## tetragonal P4mm PbTiO3(001) ferroelectric capacitor with Ag(001) electrodes under short-circuit boundary conditions, 16 cation planes thick, ending in TiO2 below and PbO above, fcc Ag strained to fit the film, abrupt single-domain model, polarized toward the top interface, at the interface that the polarization points toward
r²SCAN+rVV10 results
remark: not checked against measurements; the electrode is strained by up to 5.0%
areal number density of film Pb to electrode Ag contacts: 6.6 per nm²
shortest Pb(film)–Ag(electrode) distance: 2.82 angstrom
⟨d⟩ of Pb(film)–Ag(electrode) contacts: 2.82 angstrom